Calculated properties

RuRhCoAl (P3m1), (11-20) surface, 4.1 Å film
functional: HISS
remark: doubtful: it includes the strain energy of another functional's geometry
γ_surf: 2.0 J m-2

Ni₃Bi₂Te₂, (001) film, ~12 Å thick, indexed on the ordered crystal's axes
functional: HSE
calculated energy band gap: 0.0 eV

triclinic Ba₄Pt₄Ga₆SnPb (P1)
functional: PET-OMAD-S (machine-learned potential)
Voigt–Reuss–Hill shear modulus: 24.61 GPa
Young's modulus E in the Hill approximation: 64.47 GPa
highest Gamma-point phonon wavenumber of the calculated cell: 193.3 cm^-1
ΔH_mix relative to Ba₂Pt₂Ga₃Sn (Cm) and Ba₂Pt₂Ga₃Pb (Cm): 0.327 meV/atom
Poisson's ratio (Voigt–Reuss–Hill average): 0.310
longitudinal sound speed in the polycrystalline material: 3.154 km s⁻¹

tetragonal TaPd₉Sb₂ (P4/mmm)
functional: r²SCAN
a-axis lattice constant: 3.972 Å
cell length c: 12.16 Å

tetragonal Ti₈In (I4/mmm)
functional: GGA-PBEsol
elastic stiffness constant C33: 133.3 GPa
elastic stiffness constant C44: 88.17 GPa
Poisson's ratio (Voigt–Reuss–Hill average): 0.314
longitudinal sound speed in the polycrystalline material: 5.789 km s⁻¹
isotropic aggregate VS: 3.012 km s⁻¹
Debye characteristic temperature from elastic data: 389.5 K

rhombohedral Mg₃Rh₃In (R3̄m)
functional: r²SCAN
a-axis lattice constant: 8.806 Å
cell length c: 5.361 Å

(100) tetragonal AgAl surface (P4/mmm), 7.1 Å thick film
functional: MACE-MPA-0 (machine-learned potential)
γ_surf: 0.8 J m-2

hexagonal HfZrTiN₃ (P6̄m2), O incorporated on the N sublattice (next to 3 Hf, 2 N and 3 Ti), on 1 of 24 sublattice sites
functional: HSE12s
D(E) averaged from about 0.4 eV below to about 0.4 eV above EF: 0.238 states/eV per atom

monoclinic CsNaMgCdSb₂ (Cm)
functional: r²SCAN
ΔH_mix relative to CsNaCd₂Sb₂ (P3̄m1) and CsNaMg₂Sb₂ (P3̄m1): 3.198 meV/atom

monoclinic Sn₃S₄Se₂ (C2/m), sheet, 2-layer
functional: r²SCAN+D3(BJ)
nearest-neighbor distance averaged over all atoms: 2.593 Å
vertical height h between the lowest and highest atoms: 9.368 Å
mean interlayer d-spacing: 6.099 Å

Co5NiSe8 (I-4m2), neutral Ni-on-Se antisite (next to 4 Co), 28-atom cell
functional: r²SCAN
remark: doubtful: the cells may be in different spin or electronic states, so their differences needn't come from the stated change
total magnetic moment per cell: 2.916 Bohr magnetons

orthorhombic TaNbVGe₂ (Pmc2₁)
functional: r²SCAN
average distance d_avg from V to the 6 nearest atoms: 2.604 Å

BaPdP, (11-20) film, ~8 Å thick, indexed on the ordered crystal's axes
functional: GGA-PBEsol
a-axis lattice constant: 7.203 Å
b lattice parameter: 9.414 Å
nearest-neighbor distance averaged over all atoms: 2.624 Å
vertical height h between the lowest and highest atoms: 6.452 Å

WSTe, In substituting for W (6-fold site) in a sheet, 1 in 12
functional: r²SCAN
E_vac − E_CBM: 4.8 eV

(001) monoclinic Ru₄Ni₃ surface (C2/m), 7.6 Å thick film
functional: HSE
work function Φ: 4.9 eV

(100) tetragonal CdSn₄Te₅ surface (I4), 9.8 Å thick film
functional: PET-OMAD-S (machine-learned potential)
γ_surf: 0.3 J m-2

hexagonal YScIr (P6̄2m)
functional: HSE
D(E) averaged from about 0.2 eV below to about 0.2 eV above EF: 1.017 states/eV per atom

cubic TaGe (P2₁3)
functional: r²SCAN
ΔHf: -0.3 eV/atom

monoclinic CuInSeS (Cc)
functional: PET-OMat-S (machine-learned potential)
Voigt–Reuss–Hill shear modulus: 22.79 GPa
Young's modulus E in the Hill approximation: 60.50 GPa
highest Gamma-point phonon wavenumber of the calculated cell: 285.4 cm^-1
ΔH_mix relative to CuInSe₂ (I4̄2d) and CuInS₂ (I4̄2d): 2.136 meV/atom
Poisson's ratio (Voigt–Reuss–Hill average): 0.327
longitudinal sound speed in the polycrystalline material: 4.164 km s⁻¹

CuNi3Sn2Sb (Cm)
functional: r²SCAN
cell volume per atom: 17 Å³/atom

rhombohedral Tb₂PtAl₆Si₄ (R3̄m), Au incorporated on the Pt sublattice, on 1 of 4 sublattice sites
functional: GGA-PBEsol
substitutional energy: 1.4 eV

AgCu3Zn4 (P4/mmm), Cd substituting for Cu (site 3 of 3), 1 in 12
functional: GGA-PBEsol
substitutional energy: 0.8 eV

cubic Mg₃AgIn (Pm3̄m), neutral Ag monovacancy, periodic cell with 30 atoms
functional: TM
D(E) averaged from about 0.4 eV below to about 0.4 eV above EF: 0.344 states/eV per atom

(100) tetragonal YOCl surface (P4/nmm), 9.7 Å thick film
functional: HSE06@PBE
E_vac − E_CBM: 1.3 eV

Hf5S5Se3Te2 (Cm), neutral S vacancy (site 3 of 5), 30-atom cell
functional: HSE06+D3(BJ)
calculated largest Eg near the Fermi energy: 0.591 eV
calculated E_LUMO − E_HOMO: 0.000 eV

Mg2CdZn2Te5 (I-4m2), Sb substituting for Mg, 1 in 6
functional: BEEF-vdW
total magnetic moment per cell: 1 Bohr magnetons
maximum spin magnetic moment on a single atom: 0.231 Bohr magnetons

FePt2Ni2 (R3m)
functional: optB88-vdW
D(E) averaged from about 0.2 eV below to about 0.2 eV above EF: 1.234 states/eV per atom
spin polarization near EF: -65.47 %
maximum spin magnetic moment on a single atom: 2.853 Bohr magnetons

tetragonal Zr₄NiCu (P4/mcc), neutral antisite Cu on the Zr sublattice, 24-atom simulation cell, with respect to the elemental phases
functional: HSE
remark: doubtful: it includes the strain energy of another functional's geometry
formation energy: 0.5 eV

trigonal Nb₅V₂CN₆ (P3m1)
functional: MACE-MPA-0 (machine-learned potential)
Voigt–Reuss–Hill shear modulus: 118.4 GPa
Young's modulus E in the Hill approximation: 316.4 GPa
elastic stiffness constant C11: 522.3 GPa
elastic stiffness constant C12: 235.8 GPa
elastic stiffness constant C13: 190.1 GPa
elastic stiffness constant C33: 620.4 GPa

tetragonal Hf₃Ti₄N₇ (I4mm)
functional: r²SCAN+SOC
ΔHf: -1.9 eV/atom

monoclinic La₄PbGeI₄ (C2/m)
functional: r²SCAN+D3(BJ)
cell volume per atom: 39 Å³/atom

cubic Ta₆AlGe (Pm3̄), neutral antisite Al on the Ge sublattice, periodic cell with 32 atoms
functional: GGA-PBEsol
D(E) averaged from about 0.4 eV below to about 0.4 eV above EF: 1.089 states/eV per atom